Calculated properties

[HSE06] WMoS3Se, Br substituting for Se in a sheet, 1 in 6 (remark: doubtful): substitutional energy = 1.8 eV
[HSE06] Cu1 O3 Si1 (Pmma, no. 51), iron-on-copper substitution (Fe_Cu), 1/8 substitution (remark: not the ground state; doubtful: it includes the strain energy of another functional's geometry): substitutional energy = -1.4 eV
[optPBE-vdW] BaCa3Pd (I4mm), Ni substituting for Pd, 1 in 5 (remark: doubtful: it includes the strain energy of another functional's geometry): substitutional energy = 1.2 eV
[SevenNet-0 (machine-learned potential)] hafnon (HfSiO4), copper-on-hafnium substitution (Cu_Hf), 1/8 substitution (remark: doubtful): substitutional energy = 13.0 eV